First-principles data

tetragonal SrCuO₂ was studied in MACE-MPA-0 (machine-learned potential), where its formation enthalpy equals -1.85 eV/atom.

Within DFT (r2SCAN), BaLaCu2Sn2 (space group P-3m1) is found to have a formation enthalpy of -0.56 eV/atom.

Within DFT (r2SCAN), Cs₂NaLiSe₂ (space group P4̄m2) is found to have a formation enthalpy of -1.34 eV/atom.

Within PET-OMat-S (machine-learned potential), FeGaGe (space group F-43m) is found to have a formation enthalpy of 0.04 eV/atom.

Within hybrid DFT (HSE06), Ba₂ZnAl (space group P4/mmm) is found to have a formation enthalpy of -0.10 eV/atom.

Within MACE-MPA-0 (machine-learned potential), TaRu₅ (space group Cmmm) is found to have a formation enthalpy of -0.08 eV/atom.

CuPS (space group Pnma) was studied in hybrid DFT (HSE06) (remark: doubtful: it includes the strain energy of another functional's geometry), where its formation enthalpy equals -0.30 eV/atom.

Pb₄Sn₂SeSTe₄ (space group Cm) was studied in PET-OMat-S (machine-learned potential), where its formation enthalpy equals -0.41 eV/atom.